Computed values

formula & system & theory & remark & result \\
\hline
amorphous In-Ga-Zn-O (In:Ga:Zn = 3:1:2) & O atom (neighbours Ga at 1.95 Å (which has 5 O), In at 2.06 Å (5 O), In at 2.10 Å (6 O)), pristine, quenched model 1, 1 eV broadening, energies calibrated against the measured ZnO peak & LAK with a full core hole on r²SCAN geometries & such values missed their lab check; a learned potential made the glass & onset of the O K-edge absorption (where the cross-section reaches 0.25 Mb) 531.53 eV; centroid of the O K-edge absorption (over 528 to 548 eV) 538.27 eV; peak energy of the O K-edge absorption (1st of 2 peaks) 534.7 eV; peak energy of the O K-edge absorption (2nd of 2 peaks) 540.1 eV \\
amorphous SiO₂ with 4.1 OH groups/nm² & C atom (bonded to 3 H and In; C-In 2.18 Å; one of 2 alike) of intact adsorbed InMe3, adsorbed at a surface density of 0.69 × 10¹⁴ per cm² & r²SCAN ΔSCF on r²SCAN+rVV10 geometries & its lab check passed, but had no case like this; one small patch, and a learned potential made the glass; the surface is metastable, as it has a lower form & core-level C 1s binding energy (from the vacuum level of the adsorbate-free surface, calibrated to one measured line) 289.01 eV \\
baddeleyite-type HfO₂ & ruthenium at an interstitial site (Ruᵢ), charge -1, spin 1/2, about C1 symmetry, nucleus: Hf with 7 O at 2.06 to 2.32 Å and 1 Ru at 2.68 Å, 2.68 Å from the atom with the most spin & PBEsol on HSE06 geometries & hardly checked against measurements for such a metal; this charge is never the stable one; the isotropic part lacks core polarization & isotropic ¹⁷⁷Hf hyperfine coupling a 9.07 MHz; axial ¹⁷⁷Hf hyperfine coupling b (A∥ = a + 2b) 1.63 MHz \\
gaseous MoCpMe⁺ & quartet, cation of: (cyclopentadienyl)(methyl)molybdenum & ωB97X-D3(BJ) & - & shortest Mo-C distance (center to ligand) 2.071 Å; longest Mo-C distance (center to ligand) 2.385 Å; C-Mo-Cp angle 153 degrees \\
the reaction 3 [Al(N(CH3)2)3]2(g) + Ru(CO)4(g) → RuAl6(s) + 9 HN(CH3)2(g) + 9 CH3NCH2(g) + 4 CO(g) & - & ωB97M(2) with measured sublimation enthalpies and rev-vdW-DF2's formation energy of the solid & the same calculation in ωB97M-V missed its lab check & reaction enthalpy at 298 K 20.45 eV \\
the reaction OH* → H* + O* on Ru(0001) & - & rev-vdW-DF2 & - & O-H distance in the transition state (breaking bond) 1.33 Å; magnitude of the transition state's imaginary frequency (rigid slab) 1391 cm-1; net Bader charge on the adsorbate in the transition state -0.65 e; zero-point correction to the forward barrier -0.15 eV \\
electron-induced heterolytic cleavage CHCl → CCl⁺ + H⁻ in the gas phase & - & r²SCAN-D4//ωB97X-D3(BJ) & not checked against measurements; a ground state's spin is unsure & thermochemical threshold energy at 0 K 11.78 eV \\
a Ge dangling bond (backed by three Ge) near the interface of GeO2 on Ge(001) & 1.4 Å into the Ge from interface 2 & HSE06 & one site in one model & net spin moment (charge state -1) 0.00 μB; length of the Ge atom's shortest bond, to Ge (charge state -1) 2.531 Å; intrinsic atomic orbital (IAO) charge of the Ge atom (charge state -1) -0.02 e \\
Si(100)-(2×1), with one OH and one H on each dimer, and every OH on the same side of the row & band of the umbrella of CH3 bonded to Si (3 modes per cell) at the reacting site after the step O-H* + SiMe3(NMe2) → O-SiMe3* + HNMe2, 1.2 nm² cell & r²SCAN+rVV10 & the product may have lower forms & harmonic wavenumber (intensity-weighted mean) 1263 cm-1; harmonic wavenumber with D in place of H 1009 cm-1 \\
Cu native-oxide surrogate, Cu₂O(100) with 5.6 bridging OH per square nanometer & reaction O-H* + Ru(tmm)(CO)3 → O-Ru(CO)3(tmm·H)* (Ru(tmm)(CO)3 = tricarbonyl(trimethylenemethane)ruthenium) at a full inhibitor layer of bis(dimethylamino)dimethylsilane (bound by SiMe2(NMe2)2 + H* → SiC4H12N* + C2H7N; 1.4 per nm²), less one molecule per cell,, in-plane cell area 1.43 nm², pressure of the gas 10 Pa & transition-state theory on rev-vdW-DF2//r²SCAN+rVV10 & not checked against measurements; with estimated vibrations & log10 of the rate constant of the reaction from the adsorbed state in s⁻¹ (250 °C) 5.3 \\
clean tungsten (110) surface & reaction Hthd → thd* + H* (by O-H scission; Hthd = 2,2,6,6-tetramethyl-3,5-heptanedione (enol)), supercell area of 1.48 nm² & r²SCAN+rVV10 & - & O-H distance at the transition state (a bond that the reaction breaks) 1.23 Å; lower bound on the transition state's imaginary frequency 1477 cm-1 \\
wurtzite AlN & silicon dopant on an aluminum site (SiAl), direction-averaged, defect charge +1, carrier-phonon scattering not included & r²SCAN + T-matrix and Boltzmann transport & this method missed its lab check on dopants that give free carriers; the defect's scattering is probably a little low & lattice thermal conductivity at 300 K (1e17 defects/cm³) 344 W/(m K); lattice thermal conductivity at 300 K (1e18 defects/cm³) 344 W/(m K); lattice thermal conductivity at 300 K (1e19 defects/cm³) 340 W/(m K); lattice thermal conductivity at 300 K (1e20 defects/cm³) 308 W/(m K); lattice thermal conductivity at 300 K (1e21 defects/cm³) 197 W/(m K) \\